We ran r2SCAN meta-GGA on an O atom (bonded to 1 Ga and 3 Zn; 3.15 Å from the defect) at interstitial H (charge -1; as a hydroxyl; nearest metals Zn at 2.5 Å, Zn at 2.5 Å, Zn at 2.7 Å, Zn at 3.2 Å and Zn at 3.6 Å) in low-density a-InGaZnO4 (ρ = 5.53 g/cm³) (remark: not checked against measurements; a learned potential made the glass; it may ionize in a larger cell; metals trap two of the electrons, and in HSE06 such forms are almost never as stable as charge +1; includes a lasting rearrangement of the glass; without the cell's charged background, about 0.2 eV higher per unit of positive charge; with the core hole its sign may differ) and found that its O 1s BE shift (initial state only) vs. mean O BE of the defect-free film is 0.23 eV and its initial-state O 1s core-level binding energy shift relative to the same atom in the defect-free structure is -0.26 eV. When the etch step (*O)Si(OH)3 + H3PO4(g) → *OH + Si(OH)3(OPO(OH)2)(g) (H3PO4 breaking the last Si-O back bond; once the site has reacted with 1 H2O) on α-quartz SiO2(0001) with 9.7 geminal silanols per nm² (1.44 nm² cell) is calculated with transition-state theory on HSE06-D3(BJ)//r2SCAN+rVV10 (remark: r2SCAN+rVV10 missed its lab check on barriers; a barrierless path may exist; a higher saddle may lie on the way; the products lie above the transition state), the log10 of the forward rate per vacant site (s⁻¹) from the gas at a reactant partial pressure of 1 Torr and 250 °C is -6.0, the log10 of the forward rate per vacant site (s⁻¹) from the gas at a reactant partial pressure of 1 Torr and 600 °C is -4.5, the log base 10 of the per-second reaction rate constant of the adsorbed species at 25 °C is -14.7, the log base 10 of the per-second reaction rate constant of the adsorbed species at 250 °C is -3.9 and the log base 10 of the per-second reaction rate constant of the adsorbed species at 600 °C is 1.9.